{"compound": "SiH2I2 on nickel-terminated δ-Ni2Si(100) (axes b < a < c) with a pre-existing iodine coverage of 5.7 atoms per nm²", "system": "surface cell area 1.05 nm²", "method": "rev-vdW-DF2", "remark": "this method missed its lab check on clean surfaces; an adsorbed state may be short-lived", "E_ads (negative if bound) [eV]": -1.13}